Calculated properties

| Formula | Symmetry | Case | Theory | Remark | Result |
|---|---|---|---|---|---|
| Cu3Mg3P4 | P-43m | - | DFT-LDA | - | density of electronic states g(E) within roughly 0.4 eV on either side of the Fermi level 0.446 states/eV per atom |
| VFe2Al | Fm-3m | neutral Fe-on-Al antisite, 32-atom cell | GGA-PBEsol | - | density of electronic states g(E) within roughly 0.4 eV on either side of the Fermi level 0.410 states/eV per atom; spin polarization around the Fermi energy 7.26 %; M_tot per cell 4.547 μ_B; maximum site-projected spin moment 2.725 μ_B |
| C1 Ti3 Tl1 | Pm-3m, #221 | neutral vacancy on the C sublattice, 35-atom supercell | GGA-PBE | - | density of electronic states g(E) within roughly 0.4 eV on either side of the Fermi level 0.908 states/eV per atom |
| Sn6 V6 Y1 | P6/mmm, #191 | - | DFT-LDA | - | density of electronic states g(E) within roughly 0.4 eV on either side of the Fermi level 0.686 states/eV per atom |
| Co1 Ni1 Pd2 | P-6m2, #187 | - | WC | - | density of electronic states g(E) within roughly 0.4 eV on either side of the Fermi level 1.369 states/eV per atom; spin polarization around the Fermi energy -70.15 %; maximum site-projected spin moment 2.018 μ_B |
| rock salt HfN | Fm-3m, #225 | O substitutional on N, 1/16 substitution | GGA-PBEsol | - | density of electronic states g(E) within roughly 0.4 eV on either side of the Fermi level 0.289 states/eV per atom |
| Mo3 Re1 S8 | Imm2, #44 | - | GFN1-xTB (tight binding) | doubtful: it relaxed to a cell whose proportions differ from the given one's by over 8% | density of electronic states g(E) within roughly 0.4 eV on either side of the Fermi level 0.229 states/eV per atom; G_VRH 19.44 GPa; Young's modulus (Voigt–Reuss–Hill average) 51.81 GPa |
| N5 Ta2 W3 | P-6m2, #187 | C substitutional on N (next to 6 Ta), 20% C substitution | r2SCAN meta-GGA | - | density of electronic states g(E) within roughly 0.4 eV on either side of the Fermi level 0.384 states/eV per atom |
| MnP-type NiSi | Pnma | Au substituting for Ni, 25% Au | AM05 | - | density of electronic states g(E) within roughly 0.4 eV on either side of the Fermi level 0.369 states/eV per atom |
| Ag3 In1 | C2/m, #12 | Pb substitutional on In, 25% Pb substitution | GGA-PBE | - | density of electronic states g(E) within roughly 0.4 eV on either side of the Fermi level 0.305 states/eV per atom |
| Td-WTe2 | - | - | vdW-DF2 | - | density of electronic states g(E) within roughly 0.4 eV on either side of the Fermi level 0.289 states/eV per atom |
| La3Al11 | C2/m | - | r2SCAN meta-GGA | - | density of electronic states g(E) within roughly 0.4 eV on either side of the Fermi level 0.342 states/eV per atom |
| full-Heusler LiPd2Ge | - | neutral vacancy on the Ge sublattice, 32-atom supercell | DFT-LDA | - | density of electronic states g(E) within roughly 0.4 eV on either side of the Fermi level 0.463 states/eV per atom |
| Mo1 Se3 Ta1 Te1 | P3m1, #156 | Nb substitutional on Ta, 1/4 substitution | vdW-DF2 | doubtful: the cells may differ in a second way, such as a distortion that only some of them made, so their differences needn't come from the stated change | density of electronic states g(E) within roughly 0.4 eV on either side of the Fermi level 0.402 states/eV per atom |
| C3 Ge2 Pb1 | P3m1, #156 | neutral O at an interstitial site, 24-atom supercell | GGA-PBEsol | - | density of electronic states g(E) within roughly 0.4 eV on either side of the Fermi level 0.111 states/eV per atom |
| Mo2 S4 Se4 Sn1 Ta1 | P3m1, #156 | - | GGA-PBE | - | density of electronic states g(E) within roughly 0.4 eV on either side of the Fermi level 0.322 states/eV per atom |
| Cu2TlTe2 | I4/mmm | neutral Tl vacancy, 25-atom cell | BLYP | - | density of electronic states g(E) within roughly 0.4 eV on either side of the Fermi level 0.383 states/eV per atom |
| tetragonal ZrAl3 | - | Hg substitutional on Al (site 3 of 3), 4.17% Hg substitution | LAK | - | density of electronic states g(E) within roughly 0.4 eV on either side of the Fermi level 0.243 states/eV per atom |
| Al3 Ru2 | I4/mmm, #139 | Zn substitutional on Al (next to 6 Al and 8 Ru), 1/15 substitution | GGA-PBEsol | - | density of electronic states g(E) within roughly 0.4 eV on either side of the Fermi level 0.343 states/eV per atom |
| InCu3O2 | R-3m | F substituting for O, 1 in 8 | GGA-PBE | - | density of electronic states g(E) within roughly 0.4 eV on either side of the Fermi level 0.163 states/eV per atom |
| L12 AlFe3 | - | neutral antisite Fe on the Al sublattice, 32-atom supercell | GGA-PBE | - | density of electronic states g(E) within roughly 0.4 eV on either side of the Fermi level 0.831 states/eV per atom; spin polarization around the Fermi energy -25.66 %; M_tot per cell 57.37 μ_B; maximum site-projected spin moment 2.478 μ_B |
| hexagonal ReB2 | P63/mmc | Al substituting for B, 1 in 16 | DFT-LDA | - | density of electronic states g(E) within roughly 0.4 eV on either side of the Fermi level 0.230 states/eV per atom |
| C1 Ge1 Si2 | Pmn2_1, #31 | neutral vacancy on the Si sublattice (4-fold site), 32-atom supercell | GGA-PBE | - | density of electronic states g(E) within roughly 0.4 eV on either side of the Fermi level 0.109 states/eV per atom |
| Te4 Ti1 Zn1 | P2/m, #10 | neutral vacancy on the Zn sublattice, 24-atom supercell | GGA-PBE | - | density of electronic states g(E) within roughly 0.4 eV on either side of the Fermi level 0.523 states/eV per atom |
| Sb2 Zn1 | Pa-3, #205 | - | PBE+rVV10L | - | density of electronic states g(E) within roughly 0.4 eV on either side of the Fermi level 0.498 states/eV per atom |
| Al1 C1 Nb2 | R-3m, #166 | Ga substitutional on Al, 14.3% Ga substitution | GGA-PBE | - | density of electronic states g(E) within roughly 0.4 eV on either side of the Fermi level 0.536 states/eV per atom |
| B6 Ta2 V1 | R-3m, #166 | neutral interstitial B, 36-atom supercell | GGA-PBE | - | density of electronic states g(E) within roughly 0.4 eV on either side of the Fermi level 0.389 states/eV per atom |
| C1 Si5 | I-4m2, #119 | neutral vacancy on the C sublattice, 54-atom supercell | r2SCAN meta-GGA | - | density of electronic states g(E) within roughly 0.4 eV on either side of the Fermi level 0.107 states/eV per atom |
| WGeSi | I4mm | Al substituting for Ge, 20% Al | GGA-PBEsol | doubtful: the average over energy may be far from the value at the Fermi level itself, and can even change the other way | density of electronic states g(E) within roughly 0.4 eV on either side of the Fermi level 0.228 states/eV per atom |
| C6 Li1 | P6/mmm, #191 | - | GGA-PBEsol | - | density of electronic states g(E) within roughly 0.4 eV on either side of the Fermi level 0.163 states/eV per atom |
| Al1 La1 Li2 | Fm-3m, #225 | - | r2SCAN meta-GGA | - | density of electronic states g(E) within roughly 0.4 eV on either side of the Fermi level 0.355 states/eV per atom |
| Mo7 N8 W1 | Pmm2, #25 | P substitutional on N (site 3 of 4), 6.25% P substitution | r2SCAN meta-GGA | - | density of electronic states g(E) within roughly 0.4 eV on either side of the Fermi level 0.404 states/eV per atom |